First-principles data

Be₂(BO₃)F (#61)
functional: r2SCAN meta-GGA
shear modulus: 60 GPa
Young's modulus: 139 GPa

SmYGe2 (P21/m)
functional: r2SCAN meta-GGA
shear modulus: 58 GPa
Young's modulus: 140 GPa

RbSiF5 (P-3m1)
functional: r2SCAN+rVV10
shear modulus: 8 GPa
Young's modulus: 19 GPa

CuZn₂InSe₄ (#121)
functional: r2SCAN meta-GGA
shear modulus: 27 GPa
Young's modulus: 70 GPa

RbZr₁₀O₄N₈ (#11)
functional: r2SCAN meta-GGA
shear modulus: 58 GPa
Young's modulus: 153 GPa

Ba4MgHf3O11 (Pmmm)
functional: r2SCAN meta-GGA
shear modulus: 80 GPa
Young's modulus: 204 GPa

Pb₃Ge₂Se₆ (#167)
functional: r2SCAN meta-GGA
shear modulus: 8 GPa
Young's modulus: 22 GPa

KV2O5 (Pmmn)
functional: DFT (PBEsol)
shear modulus: 30 GPa
Young's modulus: 73 GPa

CsZr₁₂Si₁₂Te₇Se₅I (#38)
functional: r2SCAN+rVV10
shear modulus: 37 GPa
Young's modulus: 89 GPa

Li₂BaSnS₄ (#121)
functional: r2SCAN+rVV10
shear modulus: 22 GPa
Young's modulus: 56 GPa

Al2SiO5 (C2/c)
functional: r2SCAN+rVV10
shear modulus: 158 GPa
Young's modulus: 394 GPa
experimental value: Al2SiO5 (sillimanite, Pnma): shear modulus 92.86 GPa (single crystal, 298 K, Hill average from single-crystal elastic constants, Brillouin scattering), Young's modulus 235.9 GPa

Ru₃GaGe₂ (#65)
functional: r2SCAN meta-GGA
shear modulus: 76 GPa
Young's modulus: 206 GPa

Y₂Ge₅ (#59)
functional: r2SCAN meta-GGA
shear modulus: 54 GPa
Young's modulus: 133 GPa

magnesium orthotellurate (#33)
functional: r2SCAN meta-GGA
shear modulus: 60 GPa
Young's modulus: 157 GPa

Ba₃Si₆O₁₂N₂ (#148)
functional: r2SCAN meta-GGA
shear modulus: 43 GPa
Young's modulus: 109 GPa

KCu₂PS₄ (#31)
functional: r2SCAN meta-GGA
shear modulus: 4 GPa
Young's modulus: 12 GPa